We ran r2SCAN-D4//ωB97X-D3(BJ) on the vapor-phase conversion of Pt(CH₃)₂ into PtH(CH₃)₂(OH) via H₂O oxidative addition (remark: the same calculation in ωB97M-V missed its lab check on activation energies) and found that its ΔH‡ (298 K, singlet path, vs. separated reactants) is 46.9 kJ/mol.